First-principles data

According to r²SCAN+rVV10, the coincidence interface of Mo(110) with N-terminated WC-type TaN(0001) (15:14 heterointerface supercell, azimuthal angle 0.4°, misfit strain of 1.4% and -0.7% accommodated in TaN) (remark: not checked against measurements; an idealized interface) has a work of cleavage in Mo, interfacial layer retained at the interface of 6.61 J/m².